Calculated properties

| Crystal | Case | Functional | Remark | Al 2p3/2 binding energy shift relative to the substrate peak [eV] | Al 2p3/2 CLS in the initial-state approximation, relative to the substrate peak [eV] | Final-state relaxation term in BE(Al 2p3/2) − BE(substrate Al 2p3/2) [eV] |
|---|---|---|---|---|---|---|
| hydroxylated α-Al2O3(0001) (15.3 bridging OH/nm²) | Al atom (in CH4Al; bonded to H and C, and to 2 O of the surface) of reacted AlMe (turned into CH4Al (with H from the slab, on O)), coverage 0.73 per nm² | r2SCAN ΔSCF on r2SCAN+rVV10 geometries | its lab check passed, but had no case like this; other products may be lower | -0.05 | -0.28 | 0.23 |